First-principles data

- CoPt₂Sn (P4/mmm, no. 123), on the lattice of RhPt2Sn: PBEsol+SOC density of states within about 0.2 eV of the Fermi energy 0.792 states/eV per atom, maximum site-projected spin moment 1.091 μ_B, max. abs. orbital moment on a single atom 0.096 μ_B
- ordered Mg₀.₅Zn₀.₅Ti (P4mm, no. 99), on the lattice of MgSc2Zn: r2SCAN+SOC density of states within about 0.2 eV of the Fermi energy 0.785 states/eV per atom, ⟨vF⟩ 2.892 10⁵ m/s
- Ge4S2SeTe (Cm), at 1.5 GPa: MACE-MPA-0 (machine-learned potential) softest optical mode frequency at q = 0 (negative if unstable) 61.28 1/cm
- Cs₂GeCl₄Br₂ (I4/mmm, no. 139): PET-MAD-S 1.6 (machine-learned potential) (remark: without LO-TO splitting) highest Γ-point phonon frequency 282 1/cm